Compound & Space group & Case & Theory & Atomic volume [A^3/atom] \\
\hline
ordered GeTe0.5Se0.5 & Pmc21 & +2.4% isotropic strain within the (001) plane & rVV10 & 28.6 \\